First-principles data

The reaction N-H* + MoO2Cl2 → N-MoO2Cl* + HCl on aminated monoclinic HfO2(001), with 3.8 bridging NH2 and 3.8 bridging OH per nm² (1.06 nm² cell) was studied in ωB97M-V//r2SCAN+rVV10 (remark: r2SCAN+rVV10 missed its lab check on barriers; a higher saddle may lie on the way; the slab has a lower form), where its activation barrier (from the adsorbed state) equals 1.15 eV and its transition-state energy (relative to the separated reactants) equals -0.86 eV.

Within transition-state theory on optB88-vdW//r2SCAN+rVV10, the reaction RuO4 → RuO3* + O* on clean copper (100) surface (1.01 nm² cell, gas at 10 Pa) (remark: r2SCAN+rVV10 missed its lab check on sticking probabilities; a higher saddle may lie on the way; the path was followed in a higher electronic state) is found to have a log10 of the net rate per site in s⁻¹, ignoring competing reactions (150 °C) of 4.3, a log10 of the net rate per site in s⁻¹, ignoring competing reactions (250 °C) of 4.1, a log10 of the net rate per site in s⁻¹, ignoring competing reactions (350 °C) of 3.7 and a log10 of the net rate per site in s⁻¹, ignoring competing reactions (450 °C) of 3.2.

Tris(cyclopentadienyl)lanthanum adsorbed on a full inhibitor layer of butanethiol (bound by BuSH → C4H9S* + ½ H2; 5.6 per nm²) on clean TiN(100) (1.78 nm² cell) was studied in transition-state theory on optB88-vdW//r2SCAN+rVV10 (remark: not checked against measurements; the reference layer relaxed to a lower form; with estimated vibrations), where its Arrhenius activation energy of molecular desorption (250 °C) equals 0.79 eV, its log10 of the rate constant of molecular desorption in s⁻¹ (150 °C) equals 8.1, its log10 of the rate constant of molecular desorption in s⁻¹ (250 °C) equals 10.0 and its log10 of the rate constant of molecular desorption in s⁻¹ (350 °C) equals 11.2.

Within transition-state theory on optB88-vdW//r2SCAN+rVV10, the reaction CoCp(CO)2 → Co(C5H5)(CO)* + CO (CoCp(CO)2 = dicarbonyl(cyclopentadienyl)cobalt) at a full inhibitor layer of bis(dimethylamino)dimethylsilane (bound by SiMe2(NMe2)2 + H* → SiC4H12N* + C2H7N; 2.1 per nm²), less one molecule per cell, on amorphous SiO2 with 4.1 OH per nm² (1.45 nm² cell, gas at 10 Pa) (remark: not checked against measurements; one patch of a glass that a learned potential made; the reference layer relaxed to a lower form; the slab has a lower form; with estimated vibrations) is found to have a log10 of the net rate per site in s⁻¹, ignoring competing reactions (150 °C) of -15.9, a log10 of the net rate per site in s⁻¹, ignoring competing reactions (250 °C) of -12.7 and a log10 of the net rate per site in s⁻¹, ignoring competing reactions (350 °C) of -10.6.